PBEsol run on 211 MAX phase AlTi2C, antimony at the titanium position, 1 in 16 finished: substitution energy = 4.16 eV
r²SCAN run on MnPdTe2 (R3m), P substituting for Te (next to 3 Mn and 1 Pd), 1 in 14 (remark: doubtful: it includes the strain energy of another functional's geometry) finished: substitution energy = 0.53 eV
LDA run on Al3Cr (#194) finished: magnetic moment = 0.47 μB per atom
r2SCAN+SOC run on BiBaLi (#194), sulfur at the bismuth position, 1 in 8 finished: calculated widest gap near the Fermi level = 0.526 eV, calculated gap between filled and empty levels = 0.000 eV
PBEsol run on NbTi2Zr2N5 (#166), tungsten at the niobium position, 1 in 4 finished: density of states within about 0.4 eV of the Fermi level = 0.403 states/eV per atom
r2SCAN+SOC run on Pd3Bi2S2 (I213) finished: density of states within about 0.4 eV of the Fermi level = 0.298 states/eV per atom
HSE06 run on Co2NiAl3 (P4/mmm), (101) surface, 10.7 Å film finished: work function = 3.89 eV
r²SCAN run on Pd3FeTi4(110) (#123), 10.0 Å film finished: density of states within about 0.2 eV of the Fermi level = 0.966 states/eV per atom
r²SCAN run on Al4GaAsSb4(100) (#44), 8.6 Å film finished: calculated smallest direct gap = 1.149 eV
r2SCAN+SOC run on WPt5Cu4 (P4/mmm), (110) surface, 7.8 Å film (remark: doubtful: it includes the strain energy of another functional's geometry) finished: surface energy = 2.21 J/m²
r²SCAN run on hexagonal WC, scandium at the tungsten position, 1 in 18 finished: lattice constant a = 2.926 Å, lattice constant c = 2.836 Å, mean distance from the doped site to its 6 nearest neighbours = 2.279 Å, change in volume per atom = 0.925 %
r²SCAN run on RhNb8(110) (#139), 6.8 Å film finished: density of states within about 0.2 eV of the Fermi level = 1.109 states/eV per atom